Simulation summary

formula & space group & system & experiment & theory & result \\
\hline
SrNi2Sn2 & I4/mmm & - & - & GGA-PBEsol & N(E) within ~0.2 eV of EF 0.652 states/eV per atom \\
ScTaO4 & Pnc2 & - & - & r2SCAN meta-GGA & average volume per atom 11.7 A^3/atom \\
ZnSe & Fm-3m & - & ZnSe (F-43m): density 5.27 g/cm³ (300 K) & r2SCAN meta-GGA & a 5.317 Å; mass density 6.380 g/cm³; nearest-neighbor distance averaged over all atoms 2.658 Å; smallest separation between any zinc atom and another atom 2.658 Å \\
Pd3O8 & R-3 & lattice fixed to that of Ni3O8 & - & vdW-DF2 & N(E) within ~0.4 eV of EF 0.505 states/eV per atom \\